DFT results

Be2TeS in I-42d, No. 122, valence-band holes | r2SCAN + SOC | Seebeck coefficient at 600 K and a carrier concentration of 1e+18 cm⁻³ 611 uV/K | Seebeck coefficient at 600 K and a carrier concentration of 1e+19 cm⁻³ 416 uV/K | Seebeck coefficient at 600 K and a carrier concentration of 1e+20 cm⁻³ 239 uV/K | Seebeck coefficient at 600 K and a carrier concentration of 1e+21 cm⁻³ 111 uV/K
strontium calcium tin telluride (SrCaSn2Te4) in P2/m, No. 10, conduction-band electrons | r2SCAN + SOC | Seebeck coefficient at 600 K and a carrier concentration of 1e+18 cm⁻³ -496 uV/K | Seebeck coefficient at 600 K and a carrier concentration of 1e+19 cm⁻³ -306 uV/K | Seebeck coefficient at 600 K and a carrier concentration of 1e+20 cm⁻³ -165 uV/K | Seebeck coefficient at 600 K and a carrier concentration of 1e+21 cm⁻³ -85 uV/K
orthorhombic Bi2Se3 in Pnma, holes | r2SCAN + SOC (remark: The undoped crystal's own electrons and holes change the coefficient by 10 μV/K or more up to 10¹⁸ per cm³ at 600 K and up to 10¹⁹ at 900 K, and the second set's often at heavier doping and lower temperature too. Those values, of which some even have their sign reversed, hang on the gap, and on giving electrons and holes the same relaxation time. r2SCAN usually makes a gap too narrow. HSE06 gives these bands a gap of 0.99 eV) | Seebeck coefficient at 600 K and a carrier concentration of 1e+18 cm⁻³ 658 uV/K | Seebeck coefficient at 600 K and a carrier concentration of 1e+19 cm⁻³ 485 uV/K | Seebeck coefficient at 600 K and a carrier concentration of 1e+20 cm⁻³ 290 uV/K | Seebeck coefficient at 600 K and a carrier concentration of 1e+21 cm⁻³ 117 uV/K
ilmenite-type MgGeO3, conduction-band electrons | HSE06 + SOC | Seebeck coefficient at 600 K and a carrier concentration of 1e+18 cm⁻³ -449 uV/K | Seebeck coefficient at 600 K and a carrier concentration of 1e+19 cm⁻³ -255 uV/K | Seebeck coefficient at 600 K and a carrier concentration of 1e+20 cm⁻³ -95 uV/K
chalcopyrite CdGeAs2 in I-42d, holes | r2SCAN + SOC (remark: The undoped crystal's own electrons and holes change the coefficient by 10 μV/K or more up to 10¹⁹ per cm³ at 600 K and up to 10¹⁹ at 900 K, and the second set's often at heavier doping and lower temperature too. Those values, of which some even have their sign reversed, hang on the gap, and on giving electrons and holes the same relaxation time. r2SCAN usually makes a gap too narrow. HSE06 gives these bands a gap of 0.52 eV) | Seebeck coefficient at 600 K and a carrier concentration of 1e+18 cm⁻³ 17 uV/K | Seebeck coefficient at 600 K and a carrier concentration of 1e+19 cm⁻³ 280 uV/K | Seebeck coefficient at 600 K and a carrier concentration of 1e+20 cm⁻³ 165 uV/K | Seebeck coefficient at 600 K and a carrier concentration of 1e+21 cm⁻³ 75 uV/K
magnesium gallium aluminum selenide (MgGaAlSe4) in I-4, No. 82, valence-band holes | HSE06 + SOC | Seebeck coefficient at 600 K and a carrier concentration of 1e+18 cm⁻³ 720 uV/K | Seebeck coefficient at 600 K and a carrier concentration of 1e+19 cm⁻³ 522 uV/K | Seebeck coefficient at 600 K and a carrier concentration of 1e+20 cm⁻³ 326 uV/K | Seebeck coefficient at 600 K and a carrier concentration of 1e+21 cm⁻³ 151 uV/K
wadeite (K2ZrSi3O9), valence-band holes | HSE06 + SOC (remark: The holes are so heavy that they may hop rather than move in bands, which the calculation assumes) | Seebeck coefficient at 600 K and a carrier concentration of 1e+18 cm⁻³ 830 uV/K | Seebeck coefficient at 600 K and a carrier concentration of 1e+19 cm⁻³ 632 uV/K | Seebeck coefficient at 600 K and a carrier concentration of 1e+20 cm⁻³ 434 uV/K | Seebeck coefficient at 600 K and a carrier concentration of 1e+21 cm⁻³ 238 uV/K
SeS in C2, No. 5, conduction-band electrons | HSE06 + SOC | Seebeck coefficient at 600 K and a carrier concentration of 1e+18 cm⁻³ -652 uV/K | Seebeck coefficient at 600 K and a carrier concentration of 1e+19 cm⁻³ -455 uV/K | Seebeck coefficient at 600 K and a carrier concentration of 1e+20 cm⁻³ -265 uV/K | Seebeck coefficient at 600 K and a carrier concentration of 1e+21 cm⁻³ -110 uV/K
olivine-type CaYGaO4 in Pnma, No. 62, valence-band holes | r2SCAN + SOC | Seebeck coefficient at 600 K and a carrier concentration of 1e+18 cm⁻³ 790 uV/K | Seebeck coefficient at 600 K and a carrier concentration of 1e+19 cm⁻³ 592 uV/K | Seebeck coefficient at 600 K and a carrier concentration of 1e+20 cm⁻³ 393 uV/K | Seebeck coefficient at 600 K and a carrier concentration of 1e+21 cm⁻³ 196 uV/K
mercury cadmium telluride (HgCdTe2) in R3m, No. 160, valence-band holes | HSE06 + SOC | Seebeck coefficient at 600 K and a carrier concentration of 1e+18 cm⁻³ 257 uV/K | Seebeck coefficient at 600 K and a carrier concentration of 1e+19 cm⁻³ 336 uV/K | Seebeck coefficient at 600 K and a carrier concentration of 1e+20 cm⁻³ 160 uV/K | Seebeck coefficient at 600 K and a carrier concentration of 1e+21 cm⁻³ 50 uV/K
gallium aluminum phosphide (GaAl2P3) in Cc, No. 9, valence-band holes | HSE06 + SOC | Seebeck coefficient at 600 K and a carrier concentration of 1e+18 cm⁻³ 663 uV/K | Seebeck coefficient at 600 K and a carrier concentration of 1e+19 cm⁻³ 465 uV/K | Seebeck coefficient at 600 K and a carrier concentration of 1e+20 cm⁻³ 271 uV/K | Seebeck coefficient at 600 K and a carrier concentration of 1e+21 cm⁻³ 102 uV/K
cesium gold sulfide (CsAuS) in Cmcm, No. 63, conduction-band electrons | HSE06 + SOC | Seebeck coefficient at 600 K and a carrier concentration of 1e+18 cm⁻³ -528 uV/K | Seebeck coefficient at 600 K and a carrier concentration of 1e+19 cm⁻³ -331 uV/K | Seebeck coefficient at 600 K and a carrier concentration of 1e+20 cm⁻³ -148 uV/K | Seebeck coefficient at 600 K and a carrier concentration of 1e+21 cm⁻³ -63 uV/K
Ag2HgSiS4 in Pmn2_1, No. 31, valence-band holes | r2SCAN + SOC (remark: The undoped crystal's own electrons and holes change the coefficient by 10 μV/K or more up to 10¹⁸ per cm³ at 900 K, and the second set's often at heavier doping and lower temperature too. Those values hang on the gap, and on giving electrons and holes the same relaxation time. r2SCAN usually makes a gap too narrow. HSE06 gives these bands a gap of 1.65 eV) | Seebeck coefficient at 600 K and a carrier concentration of 1e+18 cm⁻³ 614 uV/K | Seebeck coefficient at 600 K and a carrier concentration of 1e+19 cm⁻³ 416 uV/K | Seebeck coefficient at 600 K and a carrier concentration of 1e+20 cm⁻³ 230 uV/K | Seebeck coefficient at 600 K and a carrier concentration of 1e+21 cm⁻³ 95 uV/K
BaAu2SiSe3S in P1, No. 1, conduction-band electrons | HSE06 + SOC | Seebeck coefficient at 600 K and a carrier concentration of 1e+18 cm⁻³ -430 uV/K | Seebeck coefficient at 600 K and a carrier concentration of 1e+19 cm⁻³ -239 uV/K | Seebeck coefficient at 600 K and a carrier concentration of 1e+20 cm⁻³ -99 uV/K
LiClO4 in Pnma, No. 62, valence-band holes | r2SCAN + SOC | Seebeck coefficient at 600 K and a carrier concentration of 1e+18 cm⁻³ 791 uV/K | Seebeck coefficient at 600 K and a carrier concentration of 1e+19 cm⁻³ 592 uV/K | Seebeck coefficient at 600 K and a carrier concentration of 1e+20 cm⁻³ 394 uV/K | Seebeck coefficient at 600 K and a carrier concentration of 1e+21 cm⁻³ 199 uV/K
MgPSeS2 in C2/m, No. 12, valence-band holes | HSE06 + SOC | Seebeck coefficient at 600 K and a carrier concentration of 1e+18 cm⁻³ 698 uV/K | Seebeck coefficient at 600 K and a carrier concentration of 1e+19 cm⁻³ 500 uV/K | Seebeck coefficient at 600 K and a carrier concentration of 1e+20 cm⁻³ 305 uV/K | Seebeck coefficient at 600 K and a carrier concentration of 1e+21 cm⁻³ 126 uV/K
thallium aluminum molybdenum oxide (TlAlMo2O8) in P-3m1, No. 164, valence-band holes | r2SCAN + SOC | Seebeck coefficient at 600 K and a carrier concentration of 1e+18 cm⁻³ 814 uV/K | Seebeck coefficient at 600 K and a carrier concentration of 1e+19 cm⁻³ 616 uV/K | Seebeck coefficient at 600 K and a carrier concentration of 1e+20 cm⁻³ 418 uV/K | Seebeck coefficient at 600 K and a carrier concentration of 1e+21 cm⁻³ 227 uV/K
cation-ordered rock-salt Li3NbO4, conduction-band electrons | HSE06 + SOC | Seebeck coefficient at 600 K and a carrier concentration of 1e+18 cm⁻³ -709 uV/K | Seebeck coefficient at 600 K and a carrier concentration of 1e+19 cm⁻³ -511 uV/K | Seebeck coefficient at 600 K and a carrier concentration of 1e+20 cm⁻³ -314 uV/K | Seebeck coefficient at 600 K and a carrier concentration of 1e+21 cm⁻³ -130 uV/K
Cd(CH4N2S)2(SCN)2 in P-1, No. 2, valence-band holes | HSE06 + SOC (remark: The holes are so heavy that they may hop rather than move in bands, which the calculation assumes) | Seebeck coefficient at 600 K and a carrier concentration of 1e+18 cm⁻³ 832 uV/K | Seebeck coefficient at 600 K and a carrier concentration of 1e+19 cm⁻³ 633 uV/K | Seebeck coefficient at 600 K and a carrier concentration of 1e+20 cm⁻³ 435 uV/K | Seebeck coefficient at 600 K and a carrier concentration of 1e+21 cm⁻³ 240 uV/K
CaZn3O4 in Amm2, electrons | HSE06 + SOC | Seebeck coefficient at 600 K and a carrier concentration of 1e+18 cm⁻³ -424 uV/K | Seebeck coefficient at 600 K and a carrier concentration of 1e+19 cm⁻³ -232 uV/K | Seebeck coefficient at 600 K and a carrier concentration of 1e+20 cm⁻³ -81 uV/K
C18H6Mg3O12 in R-3, No. 148, valence-band holes | r2SCAN + SOC (remark: The holes are so heavy that they may hop rather than move in bands, which the calculation assumes) | Seebeck coefficient at 600 K and a carrier concentration of 1e+18 cm⁻³ 844 uV/K | Seebeck coefficient at 600 K and a carrier concentration of 1e+19 cm⁻³ 646 uV/K | Seebeck coefficient at 600 K and a carrier concentration of 1e+20 cm⁻³ 448 uV/K | Seebeck coefficient at 600 K and a carrier concentration of 1e+21 cm⁻³ 253 uV/K
sodium strontium niobium oxide (NaSr3NbO6) in R-3c, No. 167, conduction-band electrons | r2SCAN + SOC | Seebeck coefficient at 600 K and a carrier concentration of 1e+18 cm⁻³ -747 uV/K | Seebeck coefficient at 600 K and a carrier concentration of 1e+19 cm⁻³ -549 uV/K | Seebeck coefficient at 600 K and a carrier concentration of 1e+20 cm⁻³ -351 uV/K | Seebeck coefficient at 600 K and a carrier concentration of 1e+21 cm⁻³ -158 uV/K
barium calcium aluminum oxide (BaCaAl4O8) in P-31m, No. 162, conduction-band electrons | r2SCAN + SOC | Seebeck coefficient at 600 K and a carrier concentration of 1e+18 cm⁻³ -468 uV/K | Seebeck coefficient at 600 K and a carrier concentration of 1e+19 cm⁻³ -273 uV/K | Seebeck coefficient at 600 K and a carrier concentration of 1e+20 cm⁻³ -106 uV/K
strontium palladium oxide (Sr2Pd3O8) in R-3m, No. 166, valence-band holes | r2SCAN + SOC (remark: The undoped crystal's own electrons and holes change the coefficient by 10 μV/K or more up to 10¹⁸ per cm³ at 600 K and up to 10¹⁹ at 900 K, and the second set's often at heavier doping and lower temperature too. Those values, of which some even have their sign reversed, hang on the gap, and on giving electrons and holes the same relaxation time. r2SCAN usually makes a gap too narrow. HSE06 gives these bands a gap of 2.35 eV) | Seebeck coefficient at 600 K and a carrier concentration of 1e+18 cm⁻³ 588 uV/K | Seebeck coefficient at 600 K and a carrier concentration of 1e+19 cm⁻³ 513 uV/K | Seebeck coefficient at 600 K and a carrier concentration of 1e+20 cm⁻³ 317 uV/K | Seebeck coefficient at 600 K and a carrier concentration of 1e+21 cm⁻³ 132 uV/K